GGA-PBEsol predicts that Sn2Pb2HgS5 (Cm) (on the lattice of Sn2Pb2HgSe5) (remark: doubtful: the gap is so narrow that the bands may be crossed or inverted) has a calculated smallest direct gap of 0.399 eV.
GGA-PBEsol predicts that hexagonal C2 Cs1 Ni1 Rb1 (P-6m2, no. 187) (same cell size and shape as CsRbPtC<sub>2</sub>) has a calculated smallest direct gap of 0.867 eV.
HSE gives monoclinic Al2 As2 O1 Rb2 (C2/m, no. 12) a calculated smallest direct gap of 2.624 eV and a median energy of optical excitations of 5.847 eV.
GGA-PBEsol predicts that NaScTe2 (P63/mmc) has a calculated smallest direct gap of 1.100 eV.
HSE06+D3 predicts that monoclinic C<sub>5</sub>H<sub>4</sub>O<sub>3</sub> (P2<sub>1</sub>/c, no. 14) (under an applied pressure of 6 GPa) has a calculated smallest direct gap of 4.341 eV and an orientationally averaged effective hole mass (harmonic average) of 3.194 m_e.
r²SCAN gives rhombohedral Hg1 Se1 Sn1 (R3m, no. 160) a calculated smallest direct gap of 1.960 eV.
TPSS predicts that hexagonal Ag1 C2 Li1 (P-6m2, no. 187) ((0001) plane strained biaxially by +3%, remaining dimensions unchanged) has a calculated smallest direct gap of 2.531 eV.
Measurements on O3 Sb2 (orthorhombic, Pccn) at ambient pressure find an optical gap of 3.3 eV. HSE gives hexagonal O3 Sb2 (P6<sub>3</sub>mc, no. 186) (under an applied pressure of 8 GPa) a calculated smallest direct gap of 1.459 eV and an orientationally averaged effective hole mass (harmonic average) of 0.844 m_e.